Calculated properties

Calculations on S at the (10-12)[1-210] symmetric tilt grain boundary in hcp Ru (one solute atom per 0.69 nm²) with r2SCAN meta-GGA (remark: not checked against measurements) yield an E_seg^FS (substitutional site in bulk Ru → most stable site on either fracture surface, negative = bound) of -4.80 eV.